1. Ba₂PbAs₂ (space group Cmc2₁, #36): MACE-MPA-0 (machine-learned potential) lowest Γ-point phonon frequency excluding acoustic modes (imaginary reported as negative) 37.22 cm-1
2. CuSnO₂, two-dimensional (2D) nanosheet, biaxial in-plane strain ε = +2.4%: RPBE lowest Γ-point phonon frequency excluding acoustic modes (imaginary reported as negative) 142.1 cm-1
3. MnBr₂ (manganese(II) bromide), two-dimensional (2D) nanosheet: PBEsol+U lowest Γ-point phonon frequency excluding acoustic modes (imaginary reported as negative) 89.79 cm-1
4. MgZn₂S₃ (space group P3m1, #156), +3% biaxial strain in (0001), no Poisson relaxation: DFT-LDA lowest Γ-point phonon frequency excluding acoustic modes (imaginary reported as negative) 64.23 cm-1